DFT results

Q: What does PET-OMAD-S (machine-learned potential) give for ScAl2Ga2N5 [Imm2]?
A: The lowest optical phonon at the zone centre (negative if imaginary) is 110.5 cm⁻¹.

Q: What does PET-OMat-S (machine-learned potential) give for tetragonal Ba₂OsN₂ [I4/mmm]?
A: The lowest optical phonon at the zone centre (negative if imaginary) is 74.81 cm⁻¹.

Q: What does r2SCAN meta-GGA give for tetragonal Ag₄NpO₅ [I4/m]?
A: The lowest optical phonon at the zone centre (negative if imaginary) is 53.09 cm⁻¹.

Task: estimate the DFT (PBEsol) result for tetragonal VRuCu₂ [P4/mmm].
Answer: lowest optical phonon at the zone centre (negative if imaginary) 165.2 cm⁻¹

Q: What does SevenNet-l3i5 (machine-learned potential) give for hexagonal CuCo₇ [P6̄m2]?
A: The lowest optical phonon at the zone centre (negative if imaginary) is 76.55 cm⁻¹.

Q: What does DFT (PBEsol) give for Mg4La4CdHg3In4 [P-43m]?
A: The lowest optical phonon at the zone centre (negative if imaginary) is 32.11 cm⁻¹.

Q: What does HSE06+D3 give for hexagonal ordered InTe₀.₅Se₀.₅ [P6̄m2]?
A: The lowest optical phonon at the zone centre (negative if imaginary) is 16.18 cm⁻¹.

Q: What does r2SCAN+D3(BJ) give for C8H4Cl2N2 [C2/c] (at 4 GPa)?
A: The lowest optical phonon at the zone centre (negative if imaginary) is 59.71 cm⁻¹.

Q: What does MACE-MPA-0 (machine-learned potential) give for trigonal Ta₃Pt₃Cu₄ [P3m1]?
A: The lowest optical phonon at the zone centre (negative if imaginary) is 22.30 cm⁻¹.

Task: estimate the HSE06 hybrid DFT result for BaPtSi3 [I4mm].
Answer: lowest optical phonon at the zone centre (negative if imaginary) 119.9 cm⁻¹

Task: estimate the HSE06 hybrid DFT result for tetragonal Ta₄Pd [I4/m].
Answer: lowest optical phonon at the zone centre (negative if imaginary) 119.8 cm⁻¹

Task: estimate the HSE06 hybrid DFT result for RuNi3Al4 [P4/mmm].
Answer: lowest optical phonon at the zone centre (negative if imaginary) 127.2 cm⁻¹